r2SCAN predicts that monoclinic Mo3V8 [C2/m] has an absorption of a small sphere in water (400 to 700 nm) of 10 μm²/μm³ and an absorption of a small sphere in water (700 to 1350 nm) of 4.2 μm²/μm³.
r2SCAN gives orthorhombic AgCu3Sr4 [Pmm2] an absorption of a small sphere in water (400 to 700 nm) of 39 μm²/μm³ and an absorption of a small sphere in water (700 to 1350 nm) of 7.4 μm²/μm³.
r2SCAN predicts that orthorhombic Au4SrBa [Immm] has an absorption of a small sphere in water (400 to 700 nm) of 22 μm²/μm³ and an absorption of a small sphere in water (700 to 1350 nm) of 13 μm²/μm³.
r2SCAN gives Cu3Au-type Mn3Sb an absorption of a small sphere in water (400 to 700 nm) of 15 μm²/μm³ and an absorption of a small sphere in water (700 to 1350 nm) of 6.7 μm²/μm³.
r2SCAN predicts that orthorhombic InZn2Ca2 [Cmmm] has an absorption of a small sphere in water (400 to 700 nm) of 29 μm²/μm³ and an absorption of a small sphere in water (700 to 1350 nm) of 3.7 μm²/μm³.
r2SCAN predicts that tetragonal CuIr3Ca2Ge4 [P-4m2] has an absorption of a small sphere in water (400 to 700 nm) of 27 μm²/μm³ and an absorption of a small sphere in water (700 to 1350 nm) of 4.0 μm²/μm³.
r2SCAN gives Pd6Au5Sb [Immm] an absorption of a small sphere in water (400 to 700 nm) of 21 μm²/μm³ and an absorption of a small sphere in water (700 to 1350 nm) of 4.5 μm²/μm³.
r2SCAN predicts that CoIr [P4/mmm] has an absorption of a small sphere in water (400 to 700 nm) of 7.8 μm²/μm³ and an absorption of a small sphere in water (700 to 1350 nm) of 2.0 μm²/μm³.
r2SCAN predicts that ThNi5 [P6/mmm] has an absorption of a small sphere in water (400 to 700 nm) of 15 μm²/μm³ and an absorption of a small sphere in water (700 to 1350 nm) of 3.1 μm²/μm³.
r2SCAN gives Y6IrAg5 [Cmmm] an absorption of a small sphere in water (400 to 700 nm) of 29 μm²/μm³ and an absorption of a small sphere in water (700 to 1350 nm) of 8.3 μm²/μm³.
r2SCAN predicts that Pd6Cu5S [Immm] has an absorption of a small sphere in water (400 to 700 nm) of 18 μm²/μm³ and an absorption of a small sphere in water (700 to 1350 nm) of 4.4 μm²/μm³.
r2SCAN gives hexagonal Ga3SrBa3 [P63/mmc] an absorption of a small sphere in water (400 to 700 nm) of 16 μm²/μm³ and an absorption of a small sphere in water (700 to 1350 nm) of 4.8 μm²/μm³.
r2SCAN predicts that orthorhombic AgLa [Pnma] has an absorption of a small sphere in water (400 to 700 nm) of 27 μm²/μm³ and an absorption of a small sphere in water (700 to 1350 nm) of 5.1 μm²/μm³.
r2SCAN predicts that hexagonal Hf6BBi2 [P-62m] has an absorption of a small sphere in water (400 to 700 nm) of 14 μm²/μm³ and an absorption of a small sphere in water (700 to 1350 nm) of 4.0 μm²/μm³.
r2SCAN gives tetragonal CuCo3Sc4 [P4/mmm] an absorption of a small sphere in water (400 to 700 nm) of 14 μm²/μm³ and an absorption of a small sphere in water (700 to 1350 nm) of 8.2 μm²/μm³.
r2SCAN predicts that Na2Sr2Tl [I4/mmm] has an absorption of a small sphere in water (400 to 700 nm) of 62 μm²/μm³ and an absorption of a small sphere in water (700 to 1350 nm) of 6.5 μm²/μm³.
r2SCAN predicts that tetragonal ZnIr2Si [P4/mmm] has an absorption of a small sphere in water (400 to 700 nm) of 16 μm²/μm³ and an absorption of a small sphere in water (700 to 1350 nm) of 7.9 μm²/μm³.
r2SCAN predicts that monoclinic Sn8CaSr2 [C2/m] has an absorption of a small sphere in water (400 to 700 nm) of 12 μm²/μm³ and an absorption of a small sphere in water (700 to 1350 nm) of 4.8 μm²/μm³.
r2SCAN predicts that hexagonal Zr4SbAs2P [P-6m2] has an absorption of a small sphere in water (400 to 700 nm) of 18 μm²/μm³ and an absorption of a small sphere in water (700 to 1350 nm) of 5.2 μm²/μm³.
r2SCAN predicts that tetragonal IrNiFeW [I-4m2] has an absorption of a small sphere in water (400 to 700 nm) of 8.2 μm²/μm³ and an absorption of a small sphere in water (700 to 1350 nm) of 3.2 μm²/μm³.
r2SCAN predicts that tetragonal ZnNiLa2C [P4/mmm] has an absorption of a small sphere in water (400 to 700 nm) of 24 μm²/μm³ and an absorption of a small sphere in water (700 to 1350 nm) of 6.8 μm²/μm³.
r2SCAN predicts that B2 RuSc [Pm-3m] has an absorption of a small sphere in water (400 to 700 nm) of 15 μm²/μm³ and an absorption of a small sphere in water (700 to 1350 nm) of 10 μm²/μm³.
r2SCAN gives orthorhombic SnPtMgCa [Amm2] an absorption of a small sphere in water (400 to 700 nm) of 17 μm²/μm³ and an absorption of a small sphere in water (700 to 1350 nm) of 7.2 μm²/μm³.
r2SCAN gives Pd5Ga2Al [Pbam] an absorption of a small sphere in water (400 to 700 nm) of 21 μm²/μm³ and an absorption of a small sphere in water (700 to 1350 nm) of 4.2 μm²/μm³.